First-principles data

[MACE-MPA-0 (machine-learned potential)] TlGa₃S₄ in No. 97 (remark: doubtful: the cell and its end members may not have kept one structure): energy of mixing from TlS and GaS in the I4/mcm structure = -116.6 meV/atom